DFT results

crystal  space group  case  functional  remark  result
adsorbed CN layer on Mo–N-terminated β-phase Mo2N(001)  -  1.08 nm² cell  optB88-vdW//rev-vdW-DF2  not checked against measurements  mean formation energy per adsorbate (0.9 per nm², against CH4(g), NH3(g) and H2(g)) 1.07 eV; mean formation energy per adsorbate (1.9 per nm², against CH4(g), NH3(g) and H2(g)) 1.12 eV; mean formation energy per adsorbate (3.7 per nm², against CH4(g), NH3(g) and H2(g)) 1.19 eV; mean formation energy per adsorbate (5.6 per nm², against CH4(g), NH3(g) and H2(g)) 1.39 eV; mean formation energy per adsorbate (7.4 per nm², against CH4(g), NH3(g) and H2(g)) 1.74 eV; mean formation energy per adsorbate (8.3 per nm², against CH4(g), NH3(g) and H2(g)) 1.91 eV
oxygen vacancy (V_O) in amorphous indium gallium zinc oxide with In:Ga:Zn = 3:1:1  -  168-atom sample no. 1  HSE06 (relaxed in HSE06)  a learned potential made the glass; not checked against measurements; the RPA puts such levels lower in energy  transition level below conduction band (+2/0, between each charge's most stable site) -0.42 eV
a-SiO2 (4.1 OH/nm²)  -  HfCl4 adsorbed on a full inhibitor layer of butyltrihydroxysilane (bound by Si(nBu)(OH)3 + H* → SiC4H11O2* + H2O; 2.8 per nm²), less one molecule per cell,, 1.45 nm² cell  r2SCAN+rVV10  one patch of a glass that a learned potential made; the slab has a lower form  shortest distance from the molecule's Cl to an inhibitor's H 2.14 Å; shortest distance from the molecule's Hf to the surface's O 2.30 Å; shortest distance from the molecule's Hf to an inhibitor's O 2.27 Å; height of the precursor's Hf above the undisturbed layer's top heavy atom -2.4 Å; net Bader charge of the adsorbed molecule -0.05 e
Cu  No. 225  isolated 1.79 nm thick (100) slab, 10 atomic layers  r²SCAN  not checked against measurements  excess energy over the bulk crystal (0 K) 0.136 eV/atom; excess energy per nominal surface area (0 K) 1.71 J/m²
Co-substituted Pbca ZrO2 (antipolar orthorhombic), Co/(all cations) = 3.12%, compensating O vacancy site fraction = 1.56%  -  stress-free, one quasi-random Zr31CoO63 cell  r2SCAN+rVV10  not checked against measurements  energy relative to the polar Pca21 phase -10.7 meV per formula unit
regular O atom near the a-SiO2/a-InGaZnO4 interface (model 2)  -  3.0 Å into the amorphous SiO2 from interface 2, total charge +1, reaction: O-H → H on another O, sought towards the channel's middle  HISS  one path at one site in one model; not checked against measurements  forward barrier 0.26 eV; reverse barrier 0.19 eV; reaction energy (final less initial state) 0.07 eV
the reaction cyclo[C(CH)CCCHCH]* → CHCCHCHCC* on Si-terminated IrSi(011) (axes b < a < c)  -  -  harmonic transition-state theory on r2SCAN+rVV10//rev-vdW-DF2  the same calculation in rev-vdW-DF2 missed its lab check on barriers; the barrier may be too low, as DFT didn't follow the whole path  log10 of the forward rate constant in s⁻¹ (200 °C) -8.8; log10 of the forward rate constant in s⁻¹ (300 °C) -4.9; log10 of the forward rate constant in s⁻¹ (400 °C) -2.1; log10 of the backward rate constant in s⁻¹ (300 °C) 4.5
W  No. 229  In replacing W at the peak of the γ-surface path for a 1/2[1-11] displacement on (110)  r²SCAN  -  Bader charge of In (on the site nearest the fault plane) 0.04 e; distance from In to its nearest atom (on the site nearest the fault plane) 2.795 Å; Bader charge of In (far from the fault) 0.10 e; distance from In to its nearest atom (far from the fault) 2.809 Å; relaxation volume (far from the fault) 3.4 Å³
gas-phase dissociative ionization e⁻ + InH3(SMe2) → InH2(SMe2)⁺ + H + 2 e⁻  -  -  B2GP-PLYP-D3(BJ)//ωB97X-D3(BJ)  not checked against measurements  thermochemical threshold energy at 0 K 8.55 eV
amorphous InGaO_x (In/Ga = 1/2)  -  metal atom (of those within 4 Å) whose 1s level changes most at interstitial H (charge +1)  HSE06 ΔSCF on r2SCAN geometries  not checked against measurements; a learned potential made the glass; without the cell's charged background, about 0.2 eV higher per unit of positive charge; some sites include a lasting rearrangement of the glass  core-level Ga 2p binding-energy shift (relative to its element's mean in the defect-free film, mean over 7 sites where that is Ga) 0.17 eV; core-level Ga 2p binding-energy shift (relative to its element's mean in the defect-free film, lowest of 7 sites where that is Ga) -0.17 eV; core-level Ga 2p binding-energy shift (relative to its element's mean in the defect-free film, highest of 7 sites where that is Ga) 0.44 eV
interstitial C atom at the (210) boundary of a Σ5 [001] symmetric tilt bicrystal of CsCl-type RuAl  -  0.84 solute atoms per nm²  r²SCAN  -  shortest C-Ru distance 1.90 Å; shortest C-Al distance 2.30 Å; expansion normal to the boundary, relative to the clean one 0.05 Å
bixbyite In2O3  Ia-3  vacancy of In, charge 0, spin 1/2, on the In site with 6 O at a mean 2.19 Å, about C2 symmetry, nucleus: O with 1 O at 1.31 Å and 1 In at 2.47 Å, with the most spin, mean of 2 alike  r2SCAN on HSE06 geometries  in a test radical the isotropic part was over 25% off the all-electron value  isotropic ¹⁷O hyperfine coupling a -70.5 MHz; axial ¹⁷O hyperfine coupling b (A∥ = a + 2b) -81.6 MHz
Si (Fd-3m) doped with 0.781 at.% substitutional Sb (3.9×10²⁰ cm⁻³)  -  periodic array of neutral dopants, at the undoped r2SCAN lattice, no spin-orbit coupling  r²SCAN  not checked against measurements  Fermi level above the conduction band edge 0.161 eV
gas-phase reaction CH3C(O)OH + Si(CH3)(OSiH3)3 → CH4 + Si(OSiH3)3(OC(O)(CH3))  -  second reactant: a molecular model of a methyl; surface modeled: a low-k organosilicate  r2SCAN-D4//ωB97X-D3(BJ)  not checked against measurements  reaction enthalpy at 298 K -109.7 kJ/mol
amorphous carbon-doped silicon oxide (SiCOH) with a methyl/Si molar ratio of one third (represented by Si30C10O55H30)  -  one triplet O2 molecule, at one cell's bottleneck, in a ring of 11 Si and 11 O atoms, centred 1.31 Å from the nearest atom of the undisturbed glass, closest contact O to H 2.35 Å  r2SCAN on r2SCAN+rVV10 geometries  not checked against measurements; the glass is a bond-switching model; the search can miss sites where the gas takes an electron or reacts  barrier to permeation (highest point of the easiest path through the glass, relative to the free gas) 0.53 eV; barrier to diffusion (highest point of the easiest path through the glass, relative to the lowest site) 0.61 eV
β-Si3N4 (0001) with surface densities of 6.0 nm⁻² for NH2 and 6.0 nm⁻² for NH  -  F atom (bonded to Ti; accepting an H bond from N; one of 2 alike) of intact adsorbed TiF4, coverage 0.67 per nm²  PBEsol ΔSCF on r2SCAN+rVV10 geometries  its lab check passed, but had no case like this  core-level F 1s binding energy (from the vacuum level of the adsorbate-free surface, calibrated to one measured line) 689.19 eV
the gas-phase reaction MoCl3(OiPr)2 → MoCl3(OiPr) + OiPr  -  -  PBE0-D3(BJ)  -  Mo-O distance to the leaving ligand in the reactant 1.802 Å; total Wiberg-Mayer bond order to the leaving ligand 1.12; relaxed force constant of the bond that breaks 438 N/m; Bader charge on the leaving ligand in the reactant -0.37 e; electronic dissociation energy to unrelaxed fragments 399 kJ/mol
reaction Mo(CH2CHCH2)Cp(CO)2* → Mo(CH2CHCH2)(CO)2* + (Cp)* on Mo(110) precovered with 11.4 H per nm²  -  1.75 nm² cell  harmonic transition-state theory on optB88-vdW//rev-vdW-DF2  the same calculation in rev-vdW-DF2 missed its lab check on clean surfaces' barriers; a lower path may have been missed; only an estimate, as no saddle converged; may be too fast, as any rise to the separated fragments isn't counted; DFT didn't follow the whole path  log10 of the reaction probability per collision from the gas (300 °C, if the layer doesn't block it) -9.8
tetragonal (P42/nmc) HfO2  -  clamped to the polar phase's (111) plane at 0% biaxial strain, in its own lowest orientation  LDA  not checked against measurements  shortest edge of the pseudocubic cell 5.001 Å; middle edge of the pseudocubic cell 5.003 Å; longest edge of the pseudocubic cell 5.115 Å
intact Zn–O bond near the amorphous HfO2/amorphous In3GaZn2O8 interface  -  0.9 Å into the amorphous HfO2 from interface 1, total charge 0, reaction: Zn-O + H2 → Zn-H + H-O  r²SCAN  one path at one site in one model; the bonds that change differ from those named; not checked against measurements  forward barrier 1.07 eV; reverse barrier 0.86 eV; reaction energy (final less initial state) 0.20 eV
first intermediate in the aqueous cleavage of the Si-O bond of Si(NH2)(OH)2-OSiH3 (a cluster model of silicon oxynitride) by acid hydrolysis with H3O⁺  -  3 further explicit waters, etchant at 1 mol/L, associative path; at this point: adduct  ωB97M-V/SMD//B3LYP-D4  -  Si-O Wiberg bond order (bond to the leaving group) 0.68; intrinsic atomic orbital charge on the central Si 1.88 e; intrinsic atomic orbital charge on the leaving O -1.03 e
Ir  No. 225  isolated 0.67 nm thick (111) slab, 3 atomic layers  PBEsol on rescaled r2SCAN geometries  this method missed its lab check on elements' work functions  work function 5.51 eV
InGaZnO4 in the amorphous phase  -  In atom (bonded to 6 O; 2.79 Å from the defect) at interstitial H (charge -1; as a hydroxyl; nearest metals Ga at 2.5 Å, Ga at 2.7 Å, In at 2.8 Å, Ga at 3.2 Å and Zn at 3.2 Å)  HSE06 on r2SCAN geometries  such values missed their lab check, which had only other elements; a learned potential made the glass; it may ionize in a larger cell; metals trap two of the electrons, and in HSE06 such forms are almost never as stable as charge +1; includes a lasting rearrangement of the glass  quadrupole coupling C_Q of ¹¹⁵In -197 MHz
amorphous indium gallium zinc oxide with an atomic ratio of In:Ga:Zn = 1:3:2  -  O atom (neighbours Ga at 1.83 Å (which has 4 O), Ga at 1.84 Å (4 O)), defect-free, quenched sample 3, 1 eV broadening, energy scale calibrated to ZnO's measured peak  r2SCAN with a full core hole  such values missed their lab check; a learned potential made the glass  onset of the O K-edge absorption (where the cross-section reaches 0.25 Mb) 531.82 eV; centroid of the O K-edge absorption (over 528 to 548 eV) 538.25 eV; peak energy of the O K-edge absorption (1st of 3 peaks) 533.6 eV; peak energy of the O K-edge absorption (2nd of 3 peaks) 536.1 eV; peak energy of the O K-edge absorption (3rd of 3 peaks) 539.4 eV